Simulation summary

Task: estimate the CCSD(T)//ωB97X-D3(BJ) result for the FeI$_{2}$⁺ + I + 2e⁻ channel in electron ionization of gaseous FeI$_{3}$ (remark: not checked against measurements; some of this molecule's thresholds have a large triples correction; includes a large, rough spin-orbit shift; a ground state's spin is unsure).
Answer: thermochemical threshold at 0 K 10.48 eV

Task: estimate the ωB97M-V//ωB97X-D3(BJ) result for the gas-phase dissociative electron attachment e⁻ + SnMe3(OAc) → SnMe3⁻ + OAc (remark: not checked against measurements).
Answer: thermochemical threshold at 0 K 2.66 eV

Q: What does ωB97M-V//ωB97X-D3(BJ) give for the gas-phase dissociative ionization e⁻ + SiH2ClI → SiH2I⁺ + Cl + 2 e⁻ (remark: not checked against measurements)?
A: The thermochemical threshold at 0 K is 12.21 eV.

Task: estimate the ωB97M-V//ωB97X-D3(BJ) result for the gas-phase ion-pair formation e⁻ + Mg(NH2)(NEtMe) → Mg(NH2)⁻ + NEtMe⁺ (rearranged) + e⁻ (remark: not checked against measurements).
Answer: thermochemical threshold at 0 K 7.13 eV

Q: What does r2SCAN-D4//ωB97X-D3(BJ) give for the gas-phase dissociative ionization e⁻ + BMe2(NHMe) → BMe(NHMe) + CH3⁺ + 2 e⁻ (remark: not checked against measurements)?
A: The thermochemical threshold at 0 K is 14.18 eV.

Q: What does CCSD(T)//ωB97X-D3(BJ) give for Br atom elimination from SbO$_{2}$Br upon gas-phase electron capture to leave the SbO$_{2}$⁻ anion (remark: not checked against measurements)?
A: The thermochemical threshold at 0 K is -1.48 eV.

Task: estimate the B2GP-PLYP-D3(BJ)//ωB97X-D3(BJ) result for the gas-phase electron-impact dissociative ionization Mn(OH) + e⁻ → OH⁺ + Mn + 2e⁻ (remark: not checked against measurements).
Answer: thermochemical threshold at 0 K 16.14 eV

Task: estimate the B2GP-PLYP-D3(BJ)//ωB97X-D3(BJ) result for the Ir(OH)⁺ + Cl + 2e⁻ channel in electron ionization of gaseous IrCl(OH) (remark: not checked against measurements).
Answer: thermochemical threshold at 0 K 12.68 eV

Q: What does ωB97M-V//ωB97X-D3(BJ) give for the gas-phase dissociative ionization e⁻ + InH2Me → InH2 + CH3⁺ + 2 e⁻ (remark: not checked against measurements)?
A: The thermochemical threshold at 0 K is 12.49 eV.

Q: What does r2SCAN-D4//ωB97X-D3(BJ) give for the gas-phase dissociative ionization e⁻ + H3PO4 → HOPO2OH⁺ + H + 2 e⁻ (parent molecule: phosphoric acid) (remark: not checked against measurements)?
A: The thermochemical threshold at 0 K is 15.23 eV.

Task: estimate the B2GP-PLYP-D3(BJ)//ωB97X-D3(BJ) result for the gas-phase dissociative electron attachment e⁻ + TeCl(OMe) → TeCl + OCH3⁻ (remark: not checked against measurements).
Answer: thermochemical threshold at 0 K 0.73 eV

Task: estimate the CCSD(T)//ωB97X-D3(BJ) result for the gas-phase dissociative ionization e⁻ + SnMe3I → SnMe3 + I⁺ + 2 e⁻ (remark: not checked against measurements).
Answer: thermochemical threshold at 0 K 13.29 eV